Computed values

KHgTlSe [F-43m]; r2SCAN with spin–orbit coupling; energy separation of the spin-split valence bands: 180 meV; spin-orbit-induced spin splitting in the conduction band: 490 meV
tetragonal La<sub>2</sub>MgNi<sub>3</sub>Sn<sub>4</sub> [P-4m2]; r2SCAN; absolute value of the nuclear quadrupole coupling constant of magnesium: 2.95 MHz; frequency of the uppermost Mg NQR line: 0.884 MHz
orthorhombic PSc<sub>3</sub>Se<sub>2</sub> [Immm]; r2SCAN (remark: metallic, and in good metals electrons carry most of the heat); K/G: 1.55; longitudinal sound velocity: 6.07 km s⁻¹; transverse elastic wave velocity v<sub>t</sub>: 3.57 km s⁻¹; average speed of sound: 3.96 km s⁻¹; Debye characteristic temperature: 435 K; minimum phonon thermal conductivity: 1.0 W m⁻¹ K⁻¹
trigonal Cl<sub>6</sub>InLiV [P-31c]; r2SCAN+U; mean atomic volume: 22.7 Å³ per atom
orthorhombic Cl<sub>5</sub>PrRb<sub>2</sub> [Pnma]; r2SCAN+rVV10 shifted to the HSE06 gap; static refractive index n(0): 1.72; high-frequency relative permittivity: 2.94; RI at 589 nm: 1.74; optical birefringence (λ → ∞): 0.010; refractive-index anisotropy at 589 nm: 0.011; reciprocal dispersive power: 43
rhombohedral Mg<sub>12</sub>RhZn<sub>6</sub> [R-3]; r2SCAN; EFG V<sub>zz</sub> (Rh): 3.58 ×10²¹ V/m²; EFG asymmetry parameter η at the Rh site: 0.00; EFG V<sub>zz</sub> (Zn): -4.74 ×10²¹ V/m²; EFG asymmetry parameter η at the Zn site: 0.49; absolute value of the nuclear quadrupole coupling constant of zinc: 14.0 MHz; frequency of the uppermost Zn NQR line: 4.02 MHz
C2H6AlCl3Te [Pbcm]; r2SCAN+rVV10; effective hole mass parallel to b: 1.1 m_e; a-axis hole mass m<sub>h</sub>,a: 5.8 m_e; hole effective mass along [001]: 27 m_e
BiHfSbO6 [P-31c]; r2SCAN; density-of-states mass of conduction electrons: 0.49 m_e; N<sub>c</sub> at 300 K: 8.6e+18 per cm³; energy separation to the next conduction band: 0.83 eV; effective mass of holes: 0.63 m_e; hole DOS effective mass: 0.61 m_e; effective density of states at the valence band edge at 300 K: 1.2e+19 per cm³
orthorhombic BCo<sub>3</sub> [Cmcm]; r2SCAN; L*: 79; CIELAB red-green coordinate a*: 1; b* coordinate in CIELAB colour space: 2; colour coordinate C* (CIELAB): 2
LiAlCl4 [No. 14]; r2SCAN; K/G: 1.53; longitudinal sound velocity: 3.06 km s⁻¹; transverse elastic wave velocity v<sub>t</sub>: 1.81 km s⁻¹; average speed of sound: 2.00 km s⁻¹; Debye characteristic temperature: 205 K; minimum phonon thermal conductivity: 0.44 W m⁻¹ K⁻¹
orthorhombic AlCa<sub>2</sub>Zn<sub>5</sub> [Cmcm]; r2SCAN; resistivity–mean free path product along the worst axis: 24.3 ×10⁻¹⁶ Ω m²
hexagonal F<sub>8</sub>Rb<sub>3</sub>Ta [P6<sub>3</sub>mc]; r2SCAN; EFG V<sub>zz</sub> (Rb): -3.38 ×10²¹ V/m²; EFG asymmetry parameter η at the Rb site: 0.06; absolute value of the nuclear quadrupole coupling constant of rubidium: 10.9 MHz; frequency of the uppermost Rb NQR line: 5.47 MHz; EFG V<sub>zz</sub> (Ta): -11.3 ×10²¹ V/m²; EFG asymmetry parameter η at the Ta site: 0.00
TiTa2Nb [P4/mmm]; r2SCAN; Fermi-level DOS projected onto Ti 3d orbitals (per eV per Ti atom): 1.53; Fermi-level DOS projected onto Ta 5d orbitals (per eV per Ta atom): 1.02; Fermi-level DOS projected onto Nb 4d orbitals (per eV per Nb atom): 0.94
orthorhombic In<sub>3</sub>Rh [Pnma]; r2SCAN; resistivity–mean free path product along the worst axis: 21.8 ×10⁻¹⁶ Ω m²
L12 Al<sub>3</sub>Lu; r2SCAN; ε<sub>2</sub>^inter(3 eV): 23; ε<sub>2</sub>^inter(5 eV): 7.6
monoclinic C<sub>8</sub>H<sub>16</sub>N<sub>2</sub>O<sub>6</sub> [P2<sub>1</sub>/c]; HSE06; calculated E<sub>g</sub> (direct): 4.57 eV; calculated band gap in the presence of spin-orbit coupling: 4.57 eV
triclinic In<sub>2</sub>Mg<sub>3</sub>Sn<sub>6</sub> [P-1]; r2SCAN; mean atomic volume: 25.5 Å³ per atom
monoclinic CaNi<sub>3</sub>P<sub>2</sub> [C2/m]; r2SCAN; formation energy from the elements: -0.82 eV per atom
tetragonal CrMn<sub>4</sub>V<sub>5</sub> [P4/mmm]; r2SCAN; avg. Im ε<sub>inter</sub> for λ from 800 to 2500 nm: 34
trigonal Ag<sub>2</sub>Cl<sub>9</sub>K<sub>3</sub>Pd [P-3m1]; r2SCAN+rVV10; EFG V<sub>zz</sub> (Ag): 0.50 ×10²¹ V/m²; EFG asymmetry parameter η at the Ag site: 0.00
LaCo3Ge2 [P63/mmc]; r2SCAN; ε<sub>2</sub>^inter(3 eV): 11; ε<sub>2</sub>^inter(5 eV): 8.0
monoclinic Na<sub>2</sub>O<sub>3</sub>Se [P2<sub>1</sub>/c]; r2SCAN; EFG V<sub>zz</sub> (Se): -35.0 ×10²¹ V/m²; EFG asymmetry parameter η at the Se site: 0.03
triclinic AuF<sub>2</sub>O<sub>6</sub>S<sub>2</sub> [P-1]; r2SCAN+rVV10; n(Au 5d) per atom summed over filled states: 9.2; mean energy of the filled gold 5d states measured from the valence band edge: -2.61 eV; n(S 3p) per atom summed over filled states: 1.3; mean energy of the filled sulfur 3p states measured from the valence band edge: -7.40 eV; n(O 2p) per atom summed over filled states: 4.8; mean energy of the filled oxygen 2p states measured from the valence band edge: -4.13 eV
monoclinic Hf<sub>3</sub>Si<sub>4</sub>Y<sub>2</sub> [P2<sub>1</sub>/c]; r2SCAN; average QTAIM charge of Y: 1.57 e; average QTAIM charge of Hf: 1.24 e; average QTAIM charge of Si: -1.72 e